At the LAK on r2SCAN geometries level, an In atom (bonded to 7 O at 2.14 to 2.46 Å) in amorphous InGaZnO4 (cooled at 3 K/ps) (defect-free, quenched sample 7) (remark: such values missed their lab check, which had only other elements; a learned potential made the glass) shows a ¹¹⁵In quadrupole coupling C_Q (eQV_zz/h) of -127 MHz.